Crystal; System; Method; Result
Al(CH3)ClF(ads) → AlClF(ads) + CH3(ads) on Al3Ta(110) with Al termination; -; rev-vdW-DF2; "breaking Al-C bond distance at the TS 2.75 Å; transition-state imaginary-mode wavenumber with immobile slab atoms, sign dropped 65 1/cm; net Bader charge of the adsorbate at the transition state -1.21 e; zero-point vibrational energy correction to the forward reaction barrier -0.02 eV"
reaction Al(CH3CH(CH2)CH3)3Br* + TiBr3* → Al(CH3CH(CH2)CH3)2Br* + Ti(CH3CH(CH2)CH3)Br3* on Al-terminated γ-TiAl(110); -; rev-vdW-DF2; "breaking Al-C bond distance at the TS 3.02 Å; length of the forming C-Ti bond in the transition state 3.27 Å; transition-state imaginary-mode wavenumber with immobile slab atoms, sign dropped 51 1/cm; net Bader charge of the adsorbate at the transition state -1.83 e; zero-point vibrational energy correction to the forward reaction barrier 0.02 eV"
reaction Al(C2H5)* → Al* + C2H5* on Al-terminated RuAl(100); -; rev-vdW-DF2; "breaking Al-C bond distance at the TS 3.08 Å; transition-state imaginary-mode wavenumber with immobile slab atoms, sign dropped 37 1/cm; net Bader charge of the adsorbate at the transition state -0.86 e; zero-point vibrational energy correction to the forward reaction barrier -0.02 eV"
the reaction Al(CH3)3* → Al(CH3)2* + CH3* on Al/Sc-terminated Al3Sc(111) precovered with 8.6 Cl per nm²; 1.16 nm² cell; rev-vdW-DF2; "breaking Al-C bond distance at the TS 2.36 Å; transition-state imaginary-mode wavenumber with immobile slab atoms, sign dropped 60 1/cm; net Bader charge of the adsorbate at the transition state -0.24 e; zero-point vibrational energy correction to the forward reaction barrier 0.04 eV"
reaction Al(C2H5)(acac)* → Al(acac)* + C2H5* on Al-terminated θ-CuAl2(001); acac: acetylacetonate; rev-vdW-DF2; "breaking Al-C bond distance at the TS 2.95 Å; transition-state imaginary-mode wavenumber with immobile slab atoms, sign dropped 24 1/cm; net Bader charge of the adsorbate at the transition state -2.01 e; zero-point vibrational energy correction to the forward reaction barrier -0.05 eV"
reaction Al(CH2CHCH2)(N(CH3)2)2* → Al(N(CH3)2)2* + CH2CHCH2* on Al/Ir-terminated IrAl(110); -; rev-vdW-DF2; "breaking Al-C bond distance at the TS 2.89 Å; transition-state imaginary-mode wavenumber with immobile slab atoms, sign dropped 118 1/cm; net Bader charge of the adsorbate at the transition state 0.07 e; zero-point vibrational energy correction to the forward reaction barrier -0.07 eV"
*Al(C2H5) → *Al + *C2H5 on RhAl(110), Al/Rh-terminated; -; rev-vdW-DF2; "breaking Al-C bond distance at the TS 2.69 Å; transition-state imaginary-mode wavenumber with immobile slab atoms, sign dropped 156 1/cm; net Bader charge of the adsorbate at the transition state 0.39 e; zero-point vibrational energy correction to the forward reaction barrier -0.07 eV"
the reaction AlCpI2* → AlI2* + (Cp)* on Al/Ni-terminated NiAl(110); -; rev-vdW-DF2; "breaking Al-C bond distance at the TS 2.95 Å; transition-state imaginary-mode wavenumber with immobile slab atoms, sign dropped 23 1/cm; net Bader charge of the adsorbate at the transition state -0.59 e; zero-point vibrational energy correction to the forward reaction barrier -0.04 eV"